First-principles data

PBEsol predicts that Hf$_{4}$MoPd (P4/mmm) has a bulk modulus of 144 GPa.
MACE-MPA-0+D3(BJ) (machine-learned potential) predicts that CuAgTlAlS$_{4}$ (I$\bar{4}$) has a bulk modulus of 67 GPa.